Calculated properties

crystal; system; method; net spin population on the first reactant's atoms
intermediate species in the vapor-phase ligand exchange of CoCl2 with BH3 producing CoHCl and BH2Cl; quartet, with both the old and the new bonds; ωB97X-D3(BJ); 2.86
reactant complex of the gas-phase oxidative addition RhCp + SiH2Cl2 → RhH(SiHCl2)Cp; triplet; ωB97X-D3(BJ); 1.85
the product complex of the gas-phase ligand exchange IrCl3 + Si2H6 → IrHCl2 + SiH3SiH2Cl; triplet; ωB97X-D3(BJ); 1.82
pre-reactive complex of MoOCl3 and BH3 in their gas-phase addition to form MoH(BH2O)Cl3; doublet; ωB97X-D3(BJ); 0.98
intermediate of the gas-phase oxidative addition Rh(MeCp) + Si2H6 → Rh(MeCp)(SiH3)2; triplet, with both the old and the new bonds; ωB97X-D3(BJ); 1.81